First-principles data

With HSEsol+SOC, we obtain for a (100)-oriented Cs$_{2}$GeF$_{2}$Cl$_{4}$ surface (I4/mmm) (7.0 Å thick film) an ionization energy of 7.70 eV.
Calculations on Te substituting for Se in a sheet of MgPSe3 (1 in 24) with LDA yield an ionization energy of 6.00 eV.
Calculations on a (100)-oriented La$_{2}$OSe$_{2}$ surface (Cmc2$_{1}$) (4.2 Å thick film) with HISS+SOC yield an ionization energy of 6.65 eV.
With r²SCAN, we obtain for a (100)-oriented Cd$_{3}$Zn$_{2}$SeTe$_{4}$ surface (I$\bar{4}$m2) (4.4 Å thick film) an ionization energy of 5.47 eV.
Calculations on an ultrathin sheet of CoTeI (C2/m) (1L nanosheet) with r2SCAN+rVV10 yield an ionization energy of 5.19 eV.
Calculations on a (11$\bar{2}$0)-oriented ordered Cd$_{0.6}$Hg$_{0.4}$Se surface (R3m) (4.3 Å thick film) with PBEsol yield an ionization energy of 5.53 eV.
Calculations on a (11$\bar{2}$0)-oriented MgAgCl$_{3}$ surface (R$\bar{3}$) (6.5 Å thick film) with r2SCAN+D4 yield an ionization energy of 7.24 eV.
With PBEsol, we obtain for a neutral H vacancy (site 4 of 4) in a sheet of CuC3NH4I (40-atom cell) (remark: doubtful) an ionization energy of 4.51 eV.